Simulation summary

We ran DFT-HSE06 on YSc2AlN4 (space group R-3m) (remark: without LO-TO splitting) and found that its highest phonon wavenumber at q = 0 (without LO–TO splitting) is 703 1/cm.
When Ir5In (space group P-62m) (on the lattice of Pt5In) is calculated with DFT-PBEsol, the ρλ product along [001] is 8.405 10⁻¹⁶ Ω m².
When monoclinic Cd1 S3 Zn2 (space group Cc, no. 9) (2 GPa) is calculated with DFT-r2SCAN, the cell volume per atom is 20.8 Å3/atom.
When Cd4Hg2S4TeSe (space group P1) (+1.5% biaxial strain in the (001) plane) is calculated with MACE-MPA-0 (machine-learned potential), the strain-induced change in total energy is 2.712 meV/atom and the mean in-plane stress (negative in compression) is 1.010 GPa.
We ran MS-B86bl on tetragonal Al1 Ru3 Ti2 (space group P4/mmm, no. 123) (+1.2% (001) biaxial strain) and found that its theoretical band-gap energy is 0.00 eV.
We ran HSEsol on tetragonal Ge1 Ru4 Ti1 Zn2 (space group P4/mmm, no. 123) and found that its cell volume per atom is 13.2 Å3/atom.
When rhombohedral Au2 Pd1 Zn2 (space group R3̄m, no. 166) (6 GPa) is calculated with DFT-HSE06, the theoretical band-gap energy is 0.00 eV.
When rhombohedral Al4 Cd1 P4 Te1 (space group R3m, no. 160) is calculated with DFT-r2SCAN, the cell volume per atom is 22.8 Å3/atom.